DFT results

Within DFT (PBEsol), GaAl3N4 (R3m) (+2% biaxial strain in the (0001) plane) is found to have an E_strained − E_unstrained of 12.16 meV atom⁻¹ and an avg. in-plane stress (+ = tension) of 8.898 GPa.
RbCdIrBr4Cl2 (C2) (+3.6% biaxial strain in the (100) plane) was studied in DFT (PBEsol), where its E_strained − E_unstrained equals 4.811 meV atom⁻¹ and its avg. in-plane stress (+ = tension) equals 0.544 GPa.
Within Stillinger-Weber (force field), Cd4S2SeTe (R3m) (-0.75% uniaxial strain along [1-100]) is found to have an E_strained − E_unstrained of 0.376 meV atom⁻¹ and a σ (uniaxial, tension positive) of -0.585 GPa.
Within PET-OMat-S (machine-learned potential), magnesium orthogermanate (Imma) (+1% uniaxial strain along [001]) is found to have an E_strained − E_unstrained of 0.566 meV atom⁻¹ and a σ (uniaxial, tension positive) of 1.667 GPa.